DFT results

Ni2CuZn (Fm-3m), neutral nickel on the copper site (Ni_Cu), 32-atom cell
functional: DFT-PBEsol
mean outward NN displacement Δr around the defect: -0.011 angstrom
largest atomic shift in the host crystal: 0.011 angstrom

BNbO4 (I41/amd), neutral vacant niobium site (Va_Nb), 36-atom cell
functional: DFT-PBEsol
mean outward NN displacement Δr around the defect: 0.098 angstrom
largest atomic shift in the host crystal: 0.105 angstrom

ordered In0.5Al1.5O3 (R3), neutral vacant indium site (Va_In), 40-atom cell
functional: DFT-PBEsol
mean outward NN displacement Δr around the defect: 0.082 angstrom
largest atomic shift in the host crystal: 0.244 angstrom

Pd3Pb2S2 (R-3m), neutral palladium on the lead site (Pd_Pb) (6-fold site), 28-atom cell
functional: DFT-PBEsol
mean outward NN displacement Δr around the defect: -0.050 angstrom
largest atomic shift in the host crystal: 0.103 angstrom

tetragonal hafnium dioxide, neutral vacant hafnium site (Va_Hf), 24-atom cell
functional: DFT-PBE
mean outward NN displacement Δr around the defect: 0.122 angstrom
largest atomic shift in the host crystal: 0.190 angstrom

AlNbCo6 (P4/mmm), neutral aluminum on the niobium site (Al_Nb), 32-atom cell
functional: DFT (LDA)
mean outward NN displacement Δr around the defect: -0.037 angstrom
largest atomic shift in the host crystal: 0.040 angstrom

MoN (P63/mmc), neutral Mo vacancy (site 2 of 2), 32-atom cell
functional: DFT-PBE
mean outward NN displacement Δr around the defect: 0.008 angstrom
largest atomic shift in the host crystal: 0.095 angstrom

SnPtS2Se2 (P3m1), neutral Sn-on-S antisite (next to 3 Sn), 24-atom cell
functional: rev-vdW-DF2
mean outward NN displacement Δr around the defect: 0.054 angstrom
largest atomic shift in the host crystal: 0.117 angstrom

Sr2GaVO6 (Fm-3m), neutral vacant strontium site (Va_Sr), 40-atom cell
functional: DFT-PBEsol
mean outward NN displacement Δr around the defect: 0.042 angstrom
largest atomic shift in the host crystal: 0.108 angstrom

GdYSb2 (R-3m), neutral vacant yttrium site (Va_Y), 28-atom cell
functional: DFT-PBE
mean outward NN displacement Δr around the defect: -0.014 angstrom
largest atomic shift in the host crystal: 0.035 angstrom

YScAlN3 (P1), neutral scandium on the yttrium site (Sc_Y) (site 2 of 2), 24-atom cell
functional: DFT (r2SCAN)
mean outward NN displacement Δr around the defect: -0.063 angstrom
largest atomic shift in the host crystal: 0.079 angstrom

InGa2N3 (P3m1), neutral vacant indium site (Va_In) (site 1 of 2), 36-atom cell
functional: DFT-PBE
mean outward NN displacement Δr around the defect: 0.071 angstrom
largest atomic shift in the host crystal: 0.088 angstrom

ordered In0.4Al0.6As (Cm), neutral vacant aluminum site (Va_Al) (site 1 of 3), 30-atom cell
functional: DFT-PBEsol
mean outward NN displacement Δr around the defect: -0.550 angstrom
largest atomic shift in the host crystal: 2.012 angstrom

YScAl4N6 (Cm), neutral vacant nitrogen site (Va_N) (site 2 of 4), 36-atom cell
functional: DFT-PBEsol
mean outward NN displacement Δr around the defect: -0.006 angstrom
largest atomic shift in the host crystal: 0.104 angstrom

β-GaAlO3, neutral aluminum on the gallium site (Al_Ga), 30-atom cell
functional: DFT-PBEsol
mean outward NN displacement Δr around the defect: -0.055 angstrom
largest atomic shift in the host crystal: 0.074 angstrom

In3GaSe2S2 (P3m1), neutral Se vacancy (site 2 of 2), 32-atom cell
functional: PBE+D3(BJ)
mean outward NN displacement Δr around the defect: -0.261 angstrom
largest atomic shift in the host crystal: 0.272 angstrom

Ge2SiN4 (R3m), neutral silicon on the germanium site (Si_Ge) (4-fold site), 28-atom cell
functional: DFT-PBEsol
mean outward NN displacement Δr around the defect: -0.067 angstrom
largest atomic shift in the host crystal: 0.076 angstrom

α-ditantalum carbide (P-3m1), neutral vacant tantalum site (Va_Ta), 27-atom cell
functional: DFT (r2SCAN)
mean outward NN displacement Δr around the defect: 0.087 angstrom
largest atomic shift in the host crystal: 0.087 angstrom

L12 MnPt3, neutral vacant manganese site (Va_Mn), 32-atom cell
functional: DFT-PBE
mean outward NN displacement Δr around the defect: -0.027 angstrom
largest atomic shift in the host crystal: 0.027 angstrom

HfZr2N3 (Cm), neutral vacant nitrogen site (Va_N) (site 6 of 6), 36-atom cell
functional: DFT (r2SCAN)
mean outward NN displacement Δr around the defect: 0.032 angstrom
largest atomic shift in the host crystal: 0.091 angstrom

ScAg2Al (Fm-3m), neutral vacant aluminum site (Va_Al), 32-atom cell
functional: DFT-PBEsol
mean outward NN displacement Δr around the defect: -0.005 angstrom
largest atomic shift in the host crystal: 0.020 angstrom

KInSn (F-43m), neutral vacant tin site (Va_Sn), 24-atom cell
functional: DFT-PBE
mean outward NN displacement Δr around the defect: -0.004 angstrom
largest atomic shift in the host crystal: 0.602 angstrom

strontium hydride bromide (P4/nmm), neutral vacant hydrogen site (Va_H), 24-atom cell
functional: DFT (r2SCAN)
mean outward NN displacement Δr around the defect: 0.033 angstrom
largest atomic shift in the host crystal: 0.034 angstrom

Hf2Ti3CN4 (R-3m), neutral N vacancy (next to 6 Ti), 40-atom cell
functional: DFT (r2SCAN)
mean outward NN displacement Δr around the defect: 0.086 angstrom
largest atomic shift in the host crystal: 0.087 angstrom